crystal	case	theory	remark	result
bare Si(001)-(2×1) surface, biaxial strain −3.0%	neutral Te atom on Si's site, cell cross-section 2.22 nm² parallel to the surface	RPBE//r²SCAN+rVV10	r2SCAN+rVV10 missed its lab check; includes a rearrangement of the surface; may include the trapping of the dopant's carrier	segregation energy from the ninth atomic layer to the top atomic layer (negative if favourable) -3.39 eV; segregation energy from the ninth atomic layer to the fourth atomic layer (under a dimer row) (negative if favourable) -0.97 eV
2×1-reconstructed, hydrogen-passivated silicon (001) surface under −3.0% epitaxial strain	neutral In atom on Si's site, calculated in a cell of 2.22 square nanometers	RPBE//r²SCAN+rVV10	r2SCAN+rVV10 missed its lab check	segregation energy from the ninth atomic layer to the top atomic layer (negative if favourable) -0.63 eV; segregation energy from the ninth atomic layer to the second atomic layer (negative if favourable) -0.24 eV; segregation energy from the ninth atomic layer to the third atomic layer (between the dimer rows) (negative if favourable) -0.39 eV; segregation energy from the ninth atomic layer to the third atomic layer (under a dimer row) (negative if favourable) 0.00 eV; segregation energy from the ninth atomic layer to the fourth atomic layer (between the dimer rows) (negative if favourable) -0.27 eV; segregation energy from the ninth atomic layer to the fourth atomic layer (under a dimer row) (negative if favourable) 0.21 eV